Simulation summary

| formula | space group | case | theory | remark | result |
|---|---|---|---|---|---|
| gaseous Ga(OEt)3 | - | name: triethoxogallium | G0W0@ωB97X-D3(BJ)//ωB97X-D3(BJ) | - | binding energy of occupied level 1, counted from the highest, with levels of like energy grouped 10.3 eV |
| initially bare α-MoO3(010), after replacing 1.5 O per nm² by S | - | lateral cell area of 1.29 nm² | RPBE//r2SCAN+rVV10 | the slab may be too thin | ΔE_vac vs. the unmodified surface (referenced to the potential deep in the slab) -0.32 eV |
| CHNH2 adsorbed on Al-terminated D023-ZrAl3(110) | - | - | rev-vdW-DF2 | - | nearest surface Al distance from adsorbate C 1.96 Å; nearest surface Zr distance from adsorbate C 2.53 Å; nearest surface Al distance from adsorbate N 1.96 Å; d(C–H) in the adsorbate 1.10 Å; d(C–N) in the adsorbate 1.51 Å; d(N–H) in the adsorbate 1.03 Å |
| zirconium silicate | I41/amd | oxygen divacancy (V(O)–V(O)), charge -1, spin 1/2, about C2 symmetry, nucleus: O with 1 Si at 1.68 Å and 2 Zr at 2.16 to 2.21 Å, 4.41 Å from the atom with the most spin, mean of 2 alike | DD-PBE0 on HSE06 geometries | this charge is never the stable one | ¹⁷O isotropic hyperfine coupling constant 2.65 MHz; A_dip(¹⁷O) (A∥ = A_iso + 2A_dip) 0.37 MHz; ¹⁷O quadrupole coupling constant -2.56 MHz; net spin within the atom's Voronoi cell -0.002 electrons |